First-principles data

[r2SCAN+rVV10] bare CoSi2(111) slab with a Si-Co-Si top trilayer, reaction C4H9S* → C4H9* + S* at a full inhibitor layer of butanethiol (bound by BuSH → C4H9S* + H*; 3.6 per nm²), in-plane cell area 1.10 nm²: S-C distance at the transition state (a bond that the reaction breaks) = 2.55 Å, lower bound on the transition state's imaginary frequency = 398 cm-1, zero-point correction to the activation barrier = -0.08 eV
[r2SCAN+rVV10] pristine (100) surface of TiN, reaction C2H5S* → C2H5* + S* at a full inhibitor layer of diethyl disulfide (bound by Et2S2 → 2 C2H5S*; 2.8 per nm²), in-plane cell area 1.78 nm²: S-C distance at the transition state (a bond that the reaction breaks) = 2.47 Å, lower bound on the transition state's imaginary frequency = 371 cm-1
[r2SCAN+rVV10] clean ruthenium (0001) surface, reaction C2H5S* → C2H5* + S* at a full inhibitor layer of diethyl disulfide (bound by Et2S2 → 2 C2H5S*; 2.5 per nm²), in-plane cell area 1.57 nm²: S-C distance at the transition state (a bond that the reaction breaks) = 2.25 Å, lower bound on the transition state's imaginary frequency = 270 cm-1, zero-point correction to the activation barrier = -0.06 eV
[r2SCAN+rVV10] clean copper (111) surface, reaction C2H5S2* → C2H5S* + S* at a full inhibitor layer of 1,2-ethanedithiol (bound by ethanedithiol → C2H5S2* + ½ H2; 6.1 per nm²), in-plane cell area 1.48 nm² (remark: a surface atom is also pulled from its site): S-C distance at the transition state (a bond that the reaction breaks) = 2.34 Å, lower bound on the transition state's imaginary frequency = 240 cm-1